Compound & Symmetry & Theory & Remark & Result \\
\hline
MnSb$_{2}$Ti$_{5}$ & I4/mcm & r2SCAN & - & maximum magnetic moment on an individual atom 2.62 μB; absolute spin polarisation at the Fermi level 23 % \\
LiMnO(PO4) & P-1 & r2SCAN+U & - & maximum magnetic moment on an individual atom 2.43 μB; magnetization 0.00 T; energy gain of the FM state over the most stable alternative spin configuration -25 meV per magnetic atom \\
BeCrLa$_{3}$S$_{7}$ & P6$_{3}$ & r2SCAN & - & maximum magnetic moment on an individual atom 2.66 μB; magnetization 0.00 T; energy gain of the FM state over the most stable alternative spin configuration -60 meV per magnetic atom \\
Ruddlesden-Popper Mn$_{2}$O$_{7}$Sr$_{3}$ & - & r2SCAN+U & - & maximum magnetic moment on an individual atom 2.54 μB; magnetization 0.00 T; energy gain of the FM state over the most stable alternative spin configuration -60 meV per magnetic atom \\
AgAuGd & I4mm & r2SCAN & - & maximum magnetic moment on an individual atom 7.11 μB; magnetization 0.00 T; absolute spin polarisation at the Fermi level 0.0 %; energy gain of the FM state over the most stable alternative spin configuration -13 meV per magnetic atom \\
Mn2Fe7Co8B2 & Cmmm & PBE & - & maximum magnetic moment on an individual atom 2.83 μB; magnetization 2.08 T; absolute spin polarisation at the Fermi level 38 %; energy gain of the FM state over the most stable alternative spin configuration 37 meV per magnetic atom \\
CoF$_{6}$Hf & P2$_{1}$/c & r2SCAN+U & - & maximum magnetic moment on an individual atom 2.66 μB; magnetization 0.00 T; energy gain of the FM state over the most stable alternative spin configuration -1 meV per magnetic atom \\
O$_{13}$Th$_{2}$V$_{4}$ & I4/mmm & r2SCAN & the magnetic order is undecided & maximum magnetic moment on an individual atom 0.68 μB; magnetization 0.09 T; absolute spin polarisation at the Fermi level 78 %; energy gain of the FM state over the most stable alternative spin configuration 0.0 meV per magnetic atom \\